Computed values

At the DFT (PBEsol) level, β-TeO3 (uniaxially strained by +1.6% along [0001], zero transverse strain) shows an energy difference ΔE with respect to the unstrained lattice of 2.111 meV per atom and a uniaxial stress σ (positive in tension) of 3.916 GPa. According to r2SCAN meta-GGA, tetragonal Au1 C2 K1 [P42/mmc] ((001) plane strained biaxially by +2.4%, remaining dimensions unchanged) has an energy difference ΔE with respect to the unstrained lattice of 18.91 meV per atom and an average in-plane stress (tensile positive) of 4.778 GPa. According to PET-OMAD-S+D3(BJ) (machine-learned potential), rhombohedral Al1 N5 Sc2 Y2 [R3m] (uniaxially strained by -2% along [1-100]) has an energy difference ΔE with respect to the unstrained lattice of 4.892 meV per atom and a uniaxial stress σ (positive in tension) of -6.865 GPa. At the r2SCAN+rVV10 level, hexagonal Mo1 Te2 [P-6m2] (under biaxial strain of +3% in the (0001) plane) shows an energy difference ΔE with respect to the unstrained lattice of 20.74 meV per atom and an average in-plane stress (tensile positive) of 3.835 GPa. According to GFN1-xTB (tight binding), trigonal Al2 As2 Ga1 P1 [P3m1] (under biaxial strain of +1.2% in the (0001) plane) has an energy difference ΔE with respect to the unstrained lattice of 2.531 meV per atom and an average in-plane stress (tensile positive) of 1.512 GPa. According to PET-OMAD-S (machine-learned potential), tetragonal Sc4 Se3 Si1 [I4/mmm] (uniaxially strained by +2% along [100], zero transverse strain) has an energy difference ΔE with respect to the unstrained lattice of 4.746 meV per atom and a uniaxial stress σ (positive in tension) of 3.697 GPa. According to r2SCAN meta-GGA, tetragonal ordered In0.75Ga0.25As [P-4m2] (under biaxial strain of +1.5% in the (110) plane) has an energy difference ΔE with respect to the unstrained lattice of 3.179 meV per atom and an average in-plane stress (tensile positive) of 1.171 GPa. At the DFT (PBEsol) level, rhombohedral Pb1 S1 Se1 Sn1 [R3m] (uniaxially strained by +1.6% along [1-100]) shows an energy difference ΔE with respect to the unstrained lattice of 1.238 meV per atom and a uniaxial stress σ (positive in tension) of 0.957 GPa. At the DFT (PBEsol) level, tetragonal Ag1 Cu1 Mg1 Sn1 Te4 [I-4] (uniaxially strained by +2% along [001], zero transverse strain) shows an energy difference ΔE with respect to the unstrained lattice of 2.153 meV per atom and a uniaxial stress σ (positive in tension) of 1.111 GPa. At the r2SCAN+rVV10 level, scheelite-type CaMoO4 [I41/a] (-1% uniaxial strain along [001]) shows an energy difference ΔE with respect to the unstrained lattice of 0.582 meV per atom and a uniaxial stress σ (positive in tension) of -1.196 GPa. According to rev-vdW-DF2, Cs3Bi2Br9 [P-3m1] (-1.5% biaxial strain in the (0001) plane) has an energy difference ΔE with respect to the unstrained lattice of 1.570 meV per atom and an average in-plane stress (tensile positive) of -0.439 GPa. According to PET-OMAD-S (machine-learned potential), zinc blende MgTe (under biaxial strain of -1% in the (111) plane) has an energy difference ΔE with respect to the unstrained lattice of 1.124 meV per atom and an average in-plane stress (tensile positive) of -0.545 GPa. According to MACE-MPA-0 (machine-learned potential), orthorhombic B3 V2 [Cmcm] (under biaxial strain of +1% in the (001) plane) has an energy difference ΔE with respect to the unstrained lattice of 3.769 meV per atom and an average in-plane stress (tensile positive) of 7.063 GPa. At the r2SCAN meta-GGA level, CuPt-ordered GaP0.5As0.5 [R3m] (under biaxial strain of +1% in the (0001) plane) shows an energy difference ΔE with respect to the unstrained lattice of 2.283 meV per atom and an average in-plane stress (tensile positive) of 1.815 GPa. At the CHGNet 0.3.0 (machine-learned potential) level, CsCl-type RuAl (uniaxially strained by -4.5% along [111]) shows an energy difference ΔE with respect to the unstrained lattice of 13.43 meV per atom and a uniaxial stress σ (positive in tension) of -7.884 GPa. According to DFT (PBEsol), hexagonal Au1 La1 Sn1 [P63mc] (under biaxial strain of +1% in the (0001) plane) has an energy difference ΔE with respect to the unstrained lattice of 2.411 meV per atom and an average in-plane stress (tensile positive) of 1.527 GPa. According to MS1, monoclinic La1 Na1 Se4 Sr2 [P2/m] (under biaxial strain of -1% in the (001) plane) has an energy difference ΔE with respect to the unstrained lattice of 1.697 meV per atom and an average in-plane stress (tensile positive) of -0.794 GPa. At the rVV10 level, tetragonal H2 N1 Na1 [P-421m] ((001) plane strained biaxially by -1.5%, remaining dimensions unchanged) shows an energy difference ΔE with respect to the unstrained lattice of 1.022 meV per atom and an average in-plane stress (tensile positive) of -1.158 GPa. According to r2SCAN meta-GGA, rhombohedral Mg3 S3 Se2 Zn2 [R3m] (uniaxially strained by -0.75% along [1-100]) has an energy difference ΔE with respect to the unstrained lattice of 0.270 meV per atom and a uniaxial stress σ (positive in tension) of -0.504 GPa. According to BLYP+D3(BJ), monoclinic Ca1 Ga1 H5 [P21] ((001) plane strained biaxially by +3%, remaining dimensions unchanged) has an energy difference ΔE with respect to the unstrained lattice of 5.354 meV per atom and an average in-plane stress (tensile positive) of 2.671 GPa. According to rVV10, trigonal Pt2 S8 Se2 Sn3 [P3m1] (uniaxially strained by -1.5% along [11-20], zero transverse strain) has an energy difference ΔE with respect to the unstrained lattice of 2.197 meV per atom and a uniaxial stress σ (positive in tension) of -2.132 GPa. At the PET-MAD-S 1.6 (machine-learned potential) level, Mg2La2Pd [I4/mmm] (-1.5% biaxial strain in the (001) plane) shows an energy difference ΔE with respect to the unstrained lattice of 1.546 meV per atom and an average in-plane stress (tensile positive) of -0.610 GPa. According to rigid-ion Morse (force field), rhombohedral Al2 Mg1 O6 Sn1 [R3] ((0001) plane strained biaxially by +1.5%, remaining dimensions unchanged) has an energy difference ΔE with respect to the unstrained lattice of 6.937 meV per atom and an average in-plane stress (tensile positive) of 7.319 GPa. According to DFT (PBEsol), trigonal As1 Ga6 P2 Sb3 [P3m1] (uniaxially strained by +1.2% along [0001]) has an energy difference ΔE with respect to the unstrained lattice of 1.287 meV per atom and a uniaxial stress σ (positive in tension) of 1.392 GPa.